Calculated properties

zinc-blende SiC by DFT-PBEsol -> refractive index by PBEsol's electronic permittivity 2.65, lowest phonon that joins the band edges 44.3 meV; vs lab value: refractive index 2.66 (beta, at 568 nm)